Calculated properties

- BrPSc2 (P4/mmm), under an applied pressure of 4 GPa: RPBE mean density of states in a window of roughly ±0.2 eV centred on EF 1.185 states/eV per atom, Fermi-surface average of vF 2.643 10⁵ m/s
- BaMn2O6Sr (Fm-3m): PET-OMat-S (machine-learned potential) (remark: not the ground state) B0 111 GPa
- antiperovskite CInY3, biaxially strained by +2.4% in the (110) plane: PET-OMat-S (machine-learned potential) volume per atom 24.8 Å^3/atom
- alpha-quartz beryllium fluoride: GGA-PBE frequency of the lowest Γ-point optical mode (negative values denote imaginary frequencies) 85.36 cm⁻¹, one-third of the trace of the high-frequency dielectric tensor 1.788, direction-averaged n(0) 1.337, linear birefringence (e-ray index minus o-ray index) 0.003; vs expt.: BeF2 (amorphous): refractive index = 1.275 (at 589 nm)